Calculated properties

Compound & Symmetry & Case & Method & Result \\
\hline
CoNi$_4$Zn$_2$Si$_8$ & #12 & spin-orbit: if heavy & anisotropic Eliashberg theory in r2SCAN & anisotropic Eliashberg T$_c$ (r2SCAN, with any spin-orbit correction) 0.6 K \\
Zr3W3Sb4Te10 & R3m & carriers: electrons & HSE06 with spin-orbit coupling where it matters, at 300 K & m*$_{DOS}$,e (HSE06) 1.47 m₀ \\
Hg$_5$CdS$_6$ & #5 & (1 0 $\bar{1}$) surface plane & DFT-r2SCAN & surface energy σ 0.25 J/m2 \\
HfOS & #87 & - & TASK & computed E$_g$^dir − E$_g$ (TASK) 0.39 eV \\
Au$_4$Ge$_3$ & #141 & - & DFT-r2SCAN & net magnetic moment μ 0.00 μ_B/atom \\
Ge$_4$Si$_5$O$_{18}$ & #5 & - & DFT-r2SCAN & ε$_{elec}$ from r2SCAN 2.60 \\
Fe$_8$Co$_7$Ni & #123 & (1 0 8) surface plane & DFT-r2SCAN & work function 4.89 eV \\
TlMoO$_4$ & #164 & - & DFT-PBEsol & density 5.32 g/cm^3; formation energy ΔE$_{cp}$ relative to the most competing phases 30 meV per atom \\